DFT results

Formula	Symmetry	Method	Remark	Result
CaMg6Zn2	P4/mmm	r2SCAN	-	theoretical VBM–CBM gap 0.0 eV
CaLaNi2Pb2	P-3m1	r2SCAN	the magnetic order is undecided	net magnetic moment μ 0.0 μB/atom